DFT results

Within rev-vdW-DF2, Si6Ge3CSn2 (No. 8) (remark: doubtful: the cell and its end members may not have kept one structure) is found to have an enthalpy of mixing ΔH_mix from the Cm end members Si3Ge2Sn and Si3C2Sn of 56.08 meV/atom.
Rb2CdHgF6 (No. 225) was studied in TPSS, where its CBM effective mass equals 0.43 m₀.
Within MACE-MPA-0 (machine-learned potential), Co2GeSi (No. 12) is found to have an E_form of -0.35 eV per atom.
A two-dimensional (2D) nanosheet of Sb2Te3 (No. 166) (thickness of 2 layers) was studied in LDA (VWN), where its CBM effective mass equals 0.08 m₀.
Within PBE, the (11-20) surface of CdZnTe2 (R3m) (4.5 Å film) is found to have an IP of 5.44 eV.
Ge was studied in r²SCAN, where its calculated E_g^dir equals 0.360 eV.
CsHgBr3 (No. 194) was studied in PBEsol, where its E_form equals -1.17 eV per atom.
Within PBEsol, Cd2Zn3S5(11-20) surface (No. 160) (5.9 Å slab) is found to have an IP of 6.11 eV.
B2 IrAl(110) surface (10.6 Å slab) was studied in PBEsol, where its DOS near E_F (about ±0.2 eV) equals 0.324 states/eV per atom.
Within PBE, a B-for-C substitution (B_C) (site 3 of 5) in SnSi4C5 (No. 156) (site fraction 1/20) (remark: doubtful: it includes the strain energy of another functional's geometry) is found to have a substitutional energy of 1.67 eV.
AlInGaAs3 (No. 9) was studied in r²SCAN, where its CBM effective mass equals 0.07 m₀.
Within PBEsol, MnFeAl2Sn2(001) surface (No. 115) (17.9 Å slab) is found to have a surface energy σ of 1.01 J/m2.
A Sb-for-Ge substitution (Sb_Ge) in Si2GeSn (No. 160) (-2.4% equibiaxial strain parallel to (0001), Sb doping level 14.3%) was studied in PBE, where its DOS near E_F (about ±0.4 eV) equals 0.234 states/eV per atom.
A Sb-for-Ge substitution (Sb_Ge) (site 1 of 2) in Ge5SiN8 (No. 82) (site fraction 1/10) was studied in WC (remark: doubtful: the moment doesn't fit the electron count, so bands are partly filled on this k-mesh), where its total magnetization of the cell equals 0.521 Bohr magnetons and its highest spin magnetic moment among all atomic sites equals 0.088 Bohr magnetons.
When HfO2 (phase not stated) is measured, the electron affinity is 2.7 eV. monoclinic HfO2(001) surface (5.2 Å slab) was studied in PBEsol, where its electron affinity equals 2.89 eV.
Within PET-OMat-S+D3(BJ) (machine-learned potential), the neutral Ga vacancy (V_Ga) (site 5 of 8) in Ga8Se7S (No. 156) (48-atom simulation cell, with respect to the elemental phases) is found to have a formation energy of 2.55 eV.